Calculated properties

## monoclinic MoSeTe (space group Pm)
HSE06 results
calculated E_g: 1.20 eV

## orthorhombic TaWGe2Si2(010) surface (space group Amm2), 4.6 Å thick film
r2SCAN results
calculated E_g: 0.00 eV

## rhombohedral NiSO (space group R3m), two-dimensional (2D) nanosheet, 2 ML
PBE+D2 results
calculated E_g: 0.00 eV

## orthorhombic PdNiGeSi(110) surface (space group Pmm2), 4.7 Å thick film
PBEsol results
calculated E_g: 0.00 eV